{"compound": "hexagonal SnSe₂", "space_group": "#194", "method": "HLE17", "remark": "doubtful", "extinction coefficient at 589 nm": 1.362}